Computed values

Task: estimate the r2SCAN result for Ba2Pt6GaGe in R-3m.
Answer: V_zz(Pt) 24.4 ×10²¹ V/m² and (V_xx − V_yy)/V_zz at the Pt site 0.86

Task: estimate the r2SCAN result for Ir1 Pt2 Zn8 in No. 71.
Answer: V_zz(Ir) -10.5 ×10²¹ V/m², (V_xx − V_yy)/V_zz at the Ir site 0.25, Ir quadrupolar coupling magnitude 207 MHz, highest NQR transition frequency for Ir 104 MHz, V_zz(Pt) 11.6 ×10²¹ V/m² and (V_xx − V_yy)/V_zz at the Pt site 0.17

Q: What does r2SCAN give for As1 Na1 O6 Os1 in No. 5?
A: The V_zz(Os) is -16.6 ×10²¹ V/m², the (V_xx − V_yy)/V_zz at the Os site is 0.19, the Os quadrupolar coupling magnitude is 345 MHz and the highest NQR transition frequency for Os is 173 MHz.

Task: estimate the r2SCAN result for In3 Ir2 Sr1 in No. 63.
Answer: V_zz(Ir) -16.0 ×10²¹ V/m² and (V_xx − V_yy)/V_zz at the Ir site 0.23

Task: estimate the r2SCAN result for BaAu2Zn9 in I41/amd.
Answer: V_zz(Au) 15.4 ×10²¹ V/m², (V_xx − V_yy)/V_zz at the Au site 0.34, Au quadrupolar coupling magnitude 203 MHz and highest NQR transition frequency for Au 104 MHz

Task: estimate the r2SCAN result for Ag3 Al4 Au1 Y2 in No. 115.
Answer: V_zz(Au) -9.26 ×10²¹ V/m², (V_xx − V_yy)/V_zz at the Au site 0.00, Au quadrupolar coupling magnitude 122 MHz and highest NQR transition frequency for Au 61.2 MHz

Task: estimate the r²SCAN+rVV10 result for Cs3HgBr6 in Cmc21.
Answer: V_zz(Hg) -29.2 ×10²¹ V/m², (V_xx − V_yy)/V_zz at the Hg site 0.76, Hg quadrupolar coupling magnitude 273 MHz and highest NQR transition frequency for Hg 149 MHz

Task: estimate the r2SCAN result for Ir1 Ni1 Sn2 in No. 51.
Answer: V_zz(Ir) -36.3 ×10²¹ V/m² and (V_xx − V_yy)/V_zz at the Ir site 0.10

Q: What does r2SCAN give for La1 Pt2 Zn1 in No. 59?
A: The V_zz(Pt) is 21.3 ×10²¹ V/m² and the (V_xx − V_yy)/V_zz at the Pt site is 0.07.

Q: What does r2SCAN give for Au1 Ga3 Mg1 in No. 11?
A: The V_zz(Au) is -12.7 ×10²¹ V/m² and the (V_xx − V_yy)/V_zz at the Au site is 0.22.

Q: What does r2SCAN give for Nb2PtZn in Pmmm?
A: The V_zz(Pt) is -12.7 ×10²¹ V/m² and the (V_xx − V_yy)/V_zz at the Pt site is 0.76.

Task: estimate the r²SCAN+rVV10 result for MgHgI2 in R-3m.
Answer: V_zz(Hg) -0.70 ×10²¹ V/m² and (V_xx − V_yy)/V_zz at the Hg site 0.00